Calculated properties

CClN [I4mm] by TASK -> calculated smallest direct gap 6.950 eV